DFT results

* SrPtAuSn₂ in P4/nmm: r2SCAN Sr 4d PDOS at EF (states/eV/Sr atom) 0.42, Pt 5d PDOS at EF (states/eV/Pt atom) 0.21, Au 5d PDOS at EF (states/eV/Au atom) 0.11, Sn 5s PDOS at EF (states/eV/Sn atom) 0.045, Sn 5p PDOS at EF (states/eV/Sn atom) 0.47
* NdAu₂Ge₂ in I4/mmm: r2SCAN ρλ along the worst axis 18.5 ×10⁻¹⁶ Ω m²
* AcPuO₅ in Immm: r2SCAN+U largest local spin moment inside an integration sphere 1.12 μ_B
* LaMgMnGe2 in I-4m2: r2SCAN Fermi-level density of states 0.29 per eV per atom